[SevenNet-0 (machine-learned potential)] Ba2SrMg3O6 (C2, monoclinic): compression modulus = 77 GPa
[SevenNet-l3i5 (machine-learned potential)] KLiCdO2 (C2/m): compression modulus = 48 GPa
[SevenNet-0 (machine-learned potential)] ordered MgHf0.5Zr1.5N3 (C2/m, monoclinic): compression modulus = 198 GPa
[PET-MAD-S 1.6 (machine-learned potential)] CuZn8 (I4/mmm, tetragonal): compression modulus = 83 GPa
[hybrid DFT (HSE06)] Ta7Nb (I4/mmm): compression modulus = 202 GPa
[DFT (PBEsol)] Sr2PtI (P21/m, monoclinic): compression modulus = 34 GPa
[PET-MAD-S 1.6 (machine-learned potential)] Ti12Sn3Pb (Imm2): compression modulus = 103 GPa
[PET-MAD-S 1.6+D3(BJ) (machine-learned potential)] ordered In0.75Ga0.25Se0.5S0.5 (Cm, monoclinic): compression modulus = 27 GPa
[PET-OMat-S (machine-learned potential)] MgTaNi2 (P4/mmm, tetragonal): compression modulus = 102 GPa
[MACE-MPA-0+D3(BJ) (machine-learned potential)] ordered Al1.5Ga0.5GeO5 (Cm, monoclinic): compression modulus = 191 GPa
[MACE-MPA-0 (machine-learned potential)] Cs2KHSe2O8 (C2/m): compression modulus = 17 GPa
[PET-OMAD-S (machine-learned potential)] Cs4PdPtTe4 (C2/m): compression modulus = 22 GPa
[DFT (PBEsol)] Co2PtNiCu4 (P3m1, trigonal): compression modulus = 202 GPa
[DFT (LDA)] CsTlSe2 (I4/mcm, tetragonal): compression modulus = 25 GPa
[MACE-MPA-0 (machine-learned potential)] Na3TlI4 (Cmmm, orthorhombic): compression modulus = 15 GPa
[rVV10] ZnAl2SiAs4 (I-42m): compression modulus = 65 GPa
[Stillinger-Weber (force field)] ordered Hg0.5Zn0.5S (Pmc21, orthorhombic): compression modulus = 73 GPa
[MACE-MPA-0 (machine-learned potential)] Ga2GeSe (I-42d, tetragonal): compression modulus = 46 GPa
[DFT (PBEsol)] Mn2CoB2 (Cmmm, orthorhombic): compression modulus = 234 GPa
[PET-MAD-S 1.6 (machine-learned potential)] TiV2Sn (P42/mmc, tetragonal) (remark: doubtful: the cell is unstable against strain in DFT): compression modulus = 139 GPa
[DFT (LDA)] MgScGaSe4 (P222, orthorhombic): compression modulus = 36 GPa
[MACE-MPA-0 (machine-learned potential)] GaAlNSb (Cc, monoclinic): compression modulus = 78 GPa
[DFT (PBEsol)] Ba2SiTe4 (P21/m, monoclinic): compression modulus = 26 GPa
[MACE-MPA-0 (machine-learned potential)] Zr2Ta3Fe (R-3m, rhombohedral): compression modulus = 142 GPa